Simulation summary

When NbMnSb in F-43m is calculated with r2SCAN, the volume per atom is 19 Å³/atom.
We ran PBE on Ge1 Hf1 Li1 in P4/nmm and found that its computed bandgap energy is 0.0 eV.
We ran VASP (LAK) on Al2In2PAs3 on AlGaAsSb at +1.2% strain, cation first (remark: positive if it keeps its carrier in the second material) and found that its conduction band edge offset is 0.300 eV.
We ran r2SCAN on Er8 H8 Li2 S9 in R-3m and found that its formation energy per atom is -1.7 eV/atom.
We ran r2SCAN on AcPtP in P-6m2 and found that its net spin moment is 0.0 μB per atom.
When GaAs grown at 1000 °C with anion share 0.6, incorporating 45% GaP and 10^17.8 magnesium atoms per cm³ is calculated with VASP (PBEsol), the log₁₀ of the hole density in cm⁻³ is 17.73, the acceptor ionization energy is 0.0288 eV, the log10 dopant solubility [cm^-3] is 19.65 and the supersaturation Δμ is -0.593 eV.
We ran PBEsol on 1e15 cm⁻³ doped GaAs of thickness 0.7 µm and found that its formation energy relative to the binaries is 0.0 meV/atom.
When SiHFClI is calculated with Quantum ESPRESSO (B86bPBE-XDM), the U_latt is 42.0 kJ/mol, the Vm is 74.1 cm³/mol and the mass density (ρ) is 2.84 g/cm³.
We ran HSE06 on Al1 Ga1 S3 in Pnma and found that its computed direct band gap is 3.31 eV.
When Er1 Li1 S2 in R-3m is calculated with r2SCAN, the formation energy per atom is -2.1 eV/atom.
When Y2BrF5 in P21/c is calculated with r2SCAN, the bulk modulus is 38 GPa.
We ran r2SCAN+U, scaled to measurement on calcium dihydroxide in P-3m1 and found that its photoluminescence (PL) emission energy of divalent manganese from r2SCAN with a Hubbard U correction is 1.72 eV.